Simulation summary

PET-OMat-S (machine-learned potential) run on hexagonal InGaO3 in P63/mmc, (11-20) biaxial strain, ε = -3% finished: energy relative to the unstrained cell = 16.31 meV/atom, mean in-plane stress, positive in tension = -7.132 GPa
MACE-MPA-0 (machine-learned potential) run on beta-WB, uniaxial [001] strain of +1.5% finished: energy relative to the unstrained cell = 3.256 meV/atom, uniaxial stress, positive in tension = 6.564 GPa
SevenNet-l3i5 (machine-learned potential) run on E-phase TiNiSi, (010) biaxial strain, ε = -1.5% finished: energy relative to the unstrained cell = 3.517 meV/atom, mean in-plane stress, positive in tension = -2.929 GPa
rev-vdW-DF2 run on trigonal ordered WSe0.25Te1.75 in P3m1, (0001) biaxial strain, ε = +2% (remark: doubtful) finished: energy relative to the unstrained cell = 9.460 meV/atom
r²SCAN+rVV10 run on 2H-WSSe in P63mc, +3% shear strain between [1-100] and [11-20] finished: energy relative to the unstrained cell = 4.831 meV/atom, shear stress = 2.660 GPa
DFT-PBE run on orthorhombic strontium aluminum hafnium oxide SrAl2HfO6 in Imm2, (100) biaxial strain, ε = +3% finished: energy relative to the unstrained cell = 20.34 meV/atom, mean in-plane stress, positive in tension = 10.00 GPa
rev-vdW-DF2 run on ScGe2SbS5 in P3m1, -2% biaxial strain in the (0001) plane finished: energy relative to the unstrained cell = 6.912 meV/atom, mean in-plane stress, positive in tension = -2.557 GPa
DFT-PBEsol run on In6WO12 in R-3, -1% uniaxial strain along [11-20] finished: energy relative to the unstrained cell = 0.668 meV/atom, uniaxial stress, positive in tension = -1.530 GPa
rigid-ion Morse (force field) run on rutile SnO2 in P42/mnm, -1% biaxial strain in the (001) plane finished: energy relative to the unstrained cell = 3.105 meV/atom, mean in-plane stress, positive in tension = -4.215 GPa
SevenNet-l3i5+D3(BJ) (machine-learned potential) run on trigonal In4 S1 Se2 Te1 in P3m1, -3.6% strain along [1-100], no Poisson relaxation finished: energy relative to the unstrained cell = 6.619 meV/atom, uniaxial stress, positive in tension = -1.968 GPa
MACE-MPA-0 (machine-learned potential) run on trigonal Al3 N1 P1 Sb1 in P3m1, uniaxial [11-20] strain of +3% finished: energy relative to the unstrained cell = 2.715 meV/atom, uniaxial stress, positive in tension = 1.533 GPa
WC run on trigonal lanthanum lutetium oxide LaLuO3 in P3m1, (0001) biaxial strain, ε = -2% finished: energy relative to the unstrained cell = 10.48 meV/atom, mean in-plane stress, positive in tension = -5.829 GPa
DFT (LDA) run on rutile TiO2 in P42/mnm, +1.5% biaxial strain in the (110) plane finished: energy relative to the unstrained cell = 8.464 meV/atom, mean in-plane stress, positive in tension = 9.069 GPa
BLYP run on wurtzite HgTe, (11-20) biaxial strain, ε = -1.2% finished: energy relative to the unstrained cell = 1.471 meV/atom, mean in-plane stress, positive in tension = -0.517 GPa
PET-MAD-S 1.6 (machine-learned potential) run on hexagonal intermetallic Pd2Na in P63/mmc, +2.4% biaxial strain parallel to (0001), zero out-of-plane strain finished: energy relative to the unstrained cell = 11.79 meV/atom, mean in-plane stress, positive in tension = 4.119 GPa
GFN1-xTB (tight binding) run on monoclinic tungsten molybdenum sulfide WMo2S6 in Cm, uniaxial [010] strain of -0.75% (remark: doubtful: it relaxed to a cell whose proportions differ from the given one's by over 8%) finished: energy relative to the unstrained cell = 0.477 meV/atom, uniaxial stress, positive in tension = -1.210 GPa
MACE-MPA-0 (machine-learned potential) run on orthorhombic lead titanium oxide PbTiO3 in Amm2, (100) biaxial strain, ε = -1% finished: energy relative to the unstrained cell = 0.974 meV/atom, mean in-plane stress, positive in tension = -1.243 GPa
PET-OMat-S (machine-learned potential) run on rhombohedral intermetallic CoFe in R-3m, +1.5% strain along [0001], no Poisson relaxation finished: energy relative to the unstrained cell = 2.249 meV/atom, uniaxial stress, positive in tension = 4.155 GPa
GFN1-xTB (tight binding) run on monoclinic hafnium titanium nitride HfTi5N6 in C2/m, (010) biaxial strain, ε = +0.8% finished: energy relative to the unstrained cell = 1.647 meV/atom, mean in-plane stress, positive in tension = 3.131 GPa
DFT-PBE run on trigonal C4 Hf1 Mo1 Si2 in P3m1, (0001) biaxial strain, ε = -3% finished: energy relative to the unstrained cell = 27.76 meV/atom, mean in-plane stress, positive in tension = -12.36 GPa
DFT-PBE run on hexagonal indium gallium aluminum oxide In2GaAlO6 in P-6m2, uniaxial [0001] strain of +1% finished: energy relative to the unstrained cell = 0.633 meV/atom, uniaxial stress, positive in tension = 2.017 GPa
DFT-PBE run on orthorhombic ordered W0.5Mo0.5O3 in Pmm2, +1.5% biaxial strain parallel to (010), zero out-of-plane strain finished: energy relative to the unstrained cell = 5.809 meV/atom, mean in-plane stress, positive in tension = 4.508 GPa
Stillinger-Weber (force field) run on Zn5S3Se2 in R3m, +2.4% uniaxial strain along [1-100], other dimensions held finished: energy relative to the unstrained cell = 4.621 meV/atom, uniaxial stress, positive in tension = 2.921 GPa
DFT-PBEsol run on monoclinic indium gallium aluminum antimonide InGaAl2Sb4 in Cm, uniaxial [001] strain of -0.5% finished: energy relative to the unstrained cell = 0.215 meV/atom, uniaxial stress, positive in tension = -0.351 GPa